DFT results

DFT (PBEsol) gives ordered Ba0.5Ca0.5Mn2As2 (Pm, No. 6) a density of states within about 0.2 eV of the Fermi energy of 0.712 states/eV per atom and a max. atomic spin moment m_s of 2.880 μ_B.
HSE06 hybrid DFT predicts that Al6NP4As (P3m1, No. 156) (under 6 GPa) has an E_onset (α = 10 μm⁻¹) of 4.282 eV, an optical reflectivity at a wavelength of 589 nm of 22.47 %, a RI at 589 nm of 2.802, a k at 589 nm of 0.036, a RI at 193 nm of 2.574 and a k at 193 nm of 3.156.